Computed values

Calculations on Ba2(H2PO3)2(C2O4) [C2/c] with r²SCAN+rVV10 yield a mean net atomic charge of Ba from Bader analysis of 1.71 e, a mean net atomic charge of H from Bader analysis of 0.03 e, a mean net atomic charge of C from Bader analysis of 1.74 e, a mean net atomic charge of P from Bader analysis of 3.66 e and a mean net atomic charge of O from Bader analysis of -1.43 e.